{"formula": "MnInAlTe4", "sg": "I-4", "case": "at 600 K", "xc": "r²SCAN+rVV10", "cubic forces at classical thermal displacements percent of harmonic": 29, "four phonon percent of heat carrying phonons scattering": 20, "tunnelling percent of conductivity": 4}
{"formula": "chromium dibromide (CrBr2)", "sg": "C2/m", "case": "temperature: 300 K", "xc": "r²SCAN+U+rVV10", "cubic forces at classical thermal displacements percent of harmonic": 21, "four phonon percent of heat carrying phonons scattering": 25, "tunnelling percent of conductivity": 2}
{"formula": "PdScLiGe", "sg": "F-43m", "case": "temperature: 300 K", "xc": "r2SCAN meta-GGA", "cubic forces at classical thermal displacements percent of harmonic": 16, "four phonon percent of heat carrying phonons scattering": 7, "tunnelling percent of conductivity": 3}
{"formula": "Zn2Si2As3P", "sg": "C2", "case": "temperature: 600 K", "xc": "r2SCAN meta-GGA", "cubic forces at classical thermal displacements percent of harmonic": 23, "four phonon percent of heat carrying phonons scattering": 14, "tunnelling percent of conductivity": 1}
{"formula": "W2CuLi2O8", "sg": "P-1", "case": "temperature: 600 K", "xc": "r2SCAN meta-GGA", "cubic forces at classical thermal displacements percent of harmonic": 22, "four phonon percent of heat carrying phonons scattering": 15, "tunnelling percent of conductivity": 23}
{"formula": "zinc gallate (ZnGa2O4)", "sg": "Imma", "case": "temperature: 300 K", "xc": "r2SCAN meta-GGA", "cubic forces at classical thermal displacements percent of harmonic": 16, "four phonon percent of heat carrying phonons scattering": 6, "tunnelling percent of conductivity": 2}
{"formula": "gamma0-lithium zinc silicate", "case": "temperature: 600 K", "xc": "r2SCAN meta-GGA", "cubic forces at classical thermal displacements percent of harmonic": 22, "four phonon percent of heat carrying phonons scattering": 10, "tunnelling percent of conductivity": 14}
{"formula": "NiPbSr3O6", "sg": "R-3c", "case": "temperature: 600 K", "xc": "r²SCAN+U", "cubic forces at classical thermal displacements percent of harmonic": 23, "four phonon percent of heat carrying phonons scattering": 8, "tunnelling percent of conductivity": 22}